First-principles data

formula  space group  system  theory  remark  result  experiment
K$_2$Al$_3$  No. 139  -  PET-OMat-S (machine-learned potential)  -  C$_{44}$ 13.63 GPa; Poisson's ratio ν$_H$ in the Hill approximation 0.234; longitudinal wave velocity of the polycrystalline aggregate 5.028 km s⁻¹; S-wave velocity of the polycrystalline material 2.961 km s⁻¹; Debye temperature from elastic wave velocities 312.2 K  -
Li$_4$In$_2$Al$_2$Se$_3$S$_5$  No. 1  biaxial ε$_∥$ = +0.5%, (100) plane  PBEsol  -  calculated electronic band gap 2.49 eV  -
Pt$_2$ZrS$_3$Te$_3$  No. 156  in the unit cell of Hf$_2$ZrS$_3$Te$_3$  rev-vdW-DF2  -  D(E) averaged from about 0.2 eV below to about 0.2 eV above E$_F$ 0.420 states/eV per atom  -
LaO2  P42/mnm  -  PBEsol  -  volume per atom 16.0 Å^3/atom  -
Po2As2Se  R-3m  -  rev-vdW-DF2  -  ΔH$_f$ -0.02 eV per atom  -
TaNbBi$_2$P$_2$  No. 6  -  optB86b-vdW  doubtful: it includes the strain energy of another functional's geometry  ΔH$_f$ -0.16 eV per atom  -
Pb$_4$N$_2$Se  No. 63  -  mTASK  -  D(E) averaged from about 0.4 eV below to about 0.4 eV above E$_F$ 0.052 states/eV per atom  -
LaSb  P4/mmm  -  r²SCAN  -  D(E) averaged from about 0.2 eV below to about 0.2 eV above E$_F$ 0.507 states/eV per atom; avg. Fermi velocity v$_F$ 3.681 10⁵ m/s  -
chalcopyrite CuBSe2  I-42d  -  HSE06  -  volume per atom 17.0 Å^3/atom  -
NbTiMoO$_6$  No. 156  -  r²SCAN+rVV10  doubtful: a missing or small moment may come from starting with too little spin, or none  magnetization M 0.00 μ_B/atom  -
PtAl  No. 194  -  r²SCAN  -  D(E) averaged from about 0.2 eV below to about 0.2 eV above E$_F$ 0.236 states/eV per atom; avg. Fermi velocity v$_F$ 10.38 10⁵ m/s; arithmetic mean of the Voigt and Reuss shear moduli 40.56 GPa; E$_{VRH}$ 112.2 GPa; C$_{11}$ 176.2 GPa; C$_{12}$ 157.1 GPa  -
IF$_5$ (iodine(V) fluoride)  No. 36  -  HSE06+D3  -  lattice constant a 6.654 angstrom; b-axis length 7.169 angstrom; lattice parameter c 8.543 angstrom; calculated density 3.617 g/cm³; average nearest-neighbour interatomic distance 1.863 angstrom; shortest F nearest-neighbour distance 1.817 angstrom  IF5 (C2/c): density = 3.75 g/cm³ (273 K)